Simulation summary

| Compound | Symmetry | System | experiment | Theory | Remark | Result |
|---|---|---|---|---|---|---|
| VPt$_3$ | Pm-3m | +1.5% axial strain in the [001] direction | unstrained VPt3 (phase not stated): ordered moment 1 μB (for V, 1.7 K, atomically ordered) | WC | - | density of states within about 0.2 eV of the Fermi energy 1.113 states/eV per atom; spin polarisation near the Fermi level 73.81 %; largest atomic spin magnetic moment 1.425 μB |
| AuAl | P213 | - | - | AM05 | - | density of states within about 0.2 eV of the Fermi energy 0.191 states/eV per atom |
| delta′-niobium nitride | - | -0.8% axial strain in the [0001] direction | - | LDA (VWN) | - | density of states within about 0.2 eV of the Fermi energy 0.212 states/eV per atom; ⟨v$_F$⟩ 4.604 10⁵ m/s |
| WMoIrCo | Pmmm | - | - | r2SCAN+rVV10 | - | density of states within about 0.2 eV of the Fermi energy 0.497 states/eV per atom; ⟨v$_F$⟩ 6.354 10⁵ m/s |
| Ca$_3$Ag$_2$Zn | Cmmm | - | - | BEEF-vdW | - | density of states within about 0.2 eV of the Fermi energy 0.873 states/eV per atom |
| CrTiCN | R3m | at 7.5 GPa | - | r²SCAN | - | density of states within about 0.2 eV of the Fermi energy 0.375 states/eV per atom; ⟨v$_F$⟩ 3.773 10⁵ m/s; spin polarisation near the Fermi level 51.09 %; largest atomic spin magnetic moment 2.277 μB |
| RuSeF | P3m1 | - | - | rVV10 | - | density of states within about 0.2 eV of the Fermi energy 0.650 states/eV per atom; ⟨v$_F$⟩ 2.058 10⁵ m/s; spin polarisation near the Fermi level -86.20 %; polycrystalline shear modulus in the Voigt-Reuss-Hill approximation 20.70 GPa; polycrystalline Young's modulus (Hill) 54.82 GPa; C$_{11}$ 97.77 GPa |
| AuF₆Lu | R3̄ | constrained to the YAuF₆ lattice | - | PBEsol | doubtful | density of states within about 0.2 eV of the Fermi energy 0.757 states/eV per atom |